bare W(110) slab, reaction Ta(NtBu)(NMe2)3 → Ta(NtBu)(NMe2)2* + NMe2* (Ta(NtBu)(NMe2)3 = (tert-butylimido)tris(dimethylamido)tantalum) at a full inhibitor layer of aniline (bound by aniline → C6H6N* + ½ H2; 2.7 per nm²), surface cell area 1.48 nm²; r2SCAN+rVV10 (remark: the inhibitors move aside, over an unknown barrier); QTAIM charge of the reacting W atom at the transition state: 0.36 e; QTAIM charge of the reacting Ta atom at the transition state: 2.42 e; QTAIM charge of the reacting N atom at the transition state: -1.17 e